Computed values

Within HSE06, the V(Sn)[0] defect in PbSn2S2Se (#4) (24 atoms/cell) (remark: doubtful: the cell, or its vacuum, may be too small for this result) is found to have a computed width of the largest electronic gap close to EF of 0.379 eV and a computed ε(lowest unoccupied) − ε(highest occupied) of 0.379 eV.